Simulation summary

[B3LYP-D4/C-PCM with 12 explicit outer waters] Au(CH₂N₅)(OH)⁻ (aq), linear, singlet, ligand bound by 1 ring N; ligand, in any protonation state: 5-aminotetrazolate: mean coordination bond length ⟨Au–N(ring)⟩ = 2.014 Å, mean gold–oxygen distance for coordinated OH⁻ = 2.027 Å, hydrogen-bond number NHB (donor: solute, acceptor: outer waters) = 1, no. of H-bonds accepted from outer H₂O = 7